Simulation summary

We ran r2SCAN on MgAl2GeO6 (R-3) and found that its V/N is 9.9 Å^3/atom. When Ti2Pt3S3Se7 (P3m1, trigonal) (at 2 GPa) is calculated with r2SCAN+D3(BJ), the V/N is 19.8 Å^3/atom. We ran PET-MAD-S 1.6 (machine-learned potential) on MgCd3S2Se2 (R3m, rhombohedral) (biaxial ε_∥ = +1%, (0001) plane) and found that its V/N is 21.2 Å^3/atom. We ran r2SCAN+D3(BJ) on Ca2NiO3Br (P4/nmm, tetragonal) and found that its V/N is 14.6 Å^3/atom. When B4P3As (Amm2) is calculated with LDA, the V/N is 11.8 Å^3/atom. When Sn4GeS4Se6 (P3m1, trigonal) is calculated with MACE-MPA-0+D3(BJ) (machine-learned potential), the V/N is 23.7 Å^3/atom. When VNiSi (Pnma) (-2.4% uniaxial strain along [001]) is calculated with PBEsol, the V/N is 11.8 Å^3/atom. When Rb2TiH5 (P4/mmm) is calculated with PBEsol, the V/N is 18.9 Å^3/atom.